orthorhombic Ba2Cd6BiSb (space group No. 38) | HSE06 | density of states within about 0.2 eV of the Fermi level 0.191 states/eV per atom
orthorhombic AuPt3 (space group No. 47), on the lattice of RhPt3 | HSE06 | density of states within about 0.2 eV of the Fermi level 0.891 states/eV per atom | mean Fermi velocity 4.443 10⁵ m/s
Ba2IrPtO6 (space group Fm-3m) | PBEsol (remark: not the ground state) | density of states within about 0.2 eV of the Fermi level 0.735 states/eV per atom | spin polarisation near the Fermi level -46.53 % | shear modulus (Hill average) 39.32 GPa | Young's modulus (Hill average) 108.5 GPa | elastic constant C11 177.6 GPa | elastic constant C12 137.3 GPa
rhombohedral La4Hf (space group No. 166), at 2 GPa | optB88-vdW | density of states within about 0.2 eV of the Fermi level 1.388 states/eV per atom